HfZrCSe in P6_3mc by r2SCAN meta-GGA -> spectral extent of optical hyperbolicity 0.00 eV, mean interband ε″ (800–2500 nm) 30
CsIn2Bi2 in I4/mmm by r2SCAN+rVV10 -> spectral extent of optical hyperbolicity 0.53 eV, mean interband ε″ (800–2500 nm) 4.0